Within DFT (r2SCAN), monoclinic La₂IrAgIn (No. 11) is found to have an average imaginary part of the interband relative permittivity (800–2500 nm) of 39.
hexagonal Ti₅Bi (No. 189) was studied in DFT (r2SCAN), where its average imaginary part of the interband relative permittivity (800–2500 nm) equals 38.
Within DFT (r2SCAN), orthorhombic NbV₃W₂ (No. 65) is found to have an average imaginary part of the interband relative permittivity (800–2500 nm) of 25.
Within DFT (r2SCAN), Ti2Rh3Pt3 (Pmmm) is found to have an average imaginary part of the interband relative permittivity (800–2500 nm) of 29.